DFT results

| compound | symmetry | method | result |
|---|---|---|---|
| UPaLi2O6 | R-3, No. 148 | HSE06 | computed least direct gap 3.83 eV |
| MgPH | C2, No. 5 | HSE06 | computed least direct gap 3.28 eV; computed band gap with spin-orbit coupling 2.85 eV |
| Zn3Cu6As4S12 | P1, No. 1 | HSE06 | computed least direct gap 1.73 eV; computed band gap with spin-orbit coupling 1.72 eV |
| Cs3KTe2O6 | P-3m1, No. 164 | HSE06 | computed least direct gap 4.75 eV; computed band gap with spin-orbit coupling 4.64 eV; computed least direct gap with spin-orbit coupling 4.70 eV |
| Mn3Cr2NbP6O24 | P1, No. 1 | r2SCAN+U | computed least direct gap 0.48 eV |
| CoCuTlCl4 | I-4, No. 82 | HSE06 | computed least direct gap 2.95 eV; computed band gap with spin-orbit coupling 2.89 eV |
| TaCrF6 | Fm-3m, No. 225 | HSE06 | computed least direct gap 0.90 eV |
| C12H16Br2CuN8 | C2/c, No. 15 | HSE06 | computed least direct gap 4.00 eV |